Computed values

Compound	Symmetry	Case	Method	Remark	Ionisation energy [eV]
CdGeO6Te	P312	(11-20) face, 10.1 Å thick film	r2SCAN+rVV10	-	7.54
Ge2O3	-	2D slab	LAK	-	6.26
Al2O7V2	C2/c	(001) face, 9.7 Å thick film	r²SCAN	-	5.56
MgO6Sn4Zn	-	neutral Zn antisite on the Sn site (site 2 of 4) in a sheet, 36 atoms/cell	GGA-PBEsol	doubtful	5.08
scandium orthotantalate	P21	(001) face, 10.3 Å thick film	GGA-PBEsol	-	4.55
GePtS	Pca21	(100) face, 8.8 Å thick film	DFT-LDA	-	5.07
AuSn4Sb3	Pmn21	(010) surface, 8.0 Å film	r²SCAN	-	4.76
HIOPb	C2/m	2D slab, 3-layer	r2SCAN+rVV10	-	6.00
Br3CsIn	P-1	(010) face, 22.5 Å thick film	r²SCAN	-	6.01
BeTe2Zn	I-42d	(110) face, 4.1 Å thick film	GGA-PBEsol	-	5.55
Cd2S2Se3Zn3	R3m	(11-20) face, 6.0 Å thick film	BEEF-vdW	-	6.02
AsClTe	-	2D slab	DFT-LDA	doubtful	7.07
Bi2O2S	Pnnm	(100) surface, 7.6 Å film	GGA-PBEsol	-	4.97
Br2LiRb	Immm	(100) face, 10.7 Å thick film	r2SCAN+D3(BJ)	-	6.08
CsORb	R3m	(11-20) face, 10.3 Å thick film	r²SCAN	-	2.14
Cs4O4Ru	-	(010) slab, around 13 Å in thickness, indices relative to the ordered structure's axes, outermost O exchanged for S	AM05	-	1.25
VPtSe4	-	sheet	HSEsol	doubtful	5.69
BaGaLiP2	C2/m	(100) face, 21.6 Å thick film	HSE12	-	3.79
S3SeW2	Pc	2D slab, 2-layer	revTPSS	doubtful	4.88
Sb4Se3Te3	-	sheet	r²SCAN	doubtful	5.33
HgBiAs	P3m1	(11-20) surface, 4.1 Å film	GGA-PBEsol	-	4.28
Ge4S2SeTe	R3m	(11-20) face, 3.9 Å thick film	r²SCAN	-	5.13
BrCl5Cs2Ge	I4mm	(100) face, 7.3 Å thick film	r²SCAN	-	7.01
In2S3Si	P-1	2D slab, 3-layer	rVV10	-	4.94
S4Se2Sn3	-	2D slab	HSE	doubtful	6.90
Br6CdMn2	-	neutral vacant Br site in a sheet, 36 atoms/cell	HSE	-	3.50
HSe2Y	P21/m	2D slab, 2-layer	r2SCAN+D3(BJ)	-	6.23
PbS2Sn	-	(10-10) slab, roughly 8 Å in thickness, a {211} face of the cubic parent, outermost lead substituted with zinc	N12-SX	-	4.88
BaBr3Rb	Pmmn	(100) face, 4.9 Å thick film	r²SCAN	-	6.59
As2O6Ra	P-31m	(10-11) face, 3.5 Å thick film	HISS	-	8.56
BeS2Zn	Pmc21	(010) face, 6.3 Å thick film	r²SCAN	-	6.33
GaSe2Y	R-3m	(11-20) face, 4.0 Å thick film	WC	-	5.02